formula, symmetry, method, occupation n_5d per La atom, band center ε_5d − E_F of occupied La states [eV], occupation n_4f per La atom, band center ε_4f − E_F of occupied La states [eV], occupation n_4d per Y atom, band center ε_4d − E_F of occupied Y states [eV]
orthorhombic La3YSb2, Ibam, r2SCAN+rVV10, 2.2, -1.70, 0.1, -1.41, 2.1, -1.37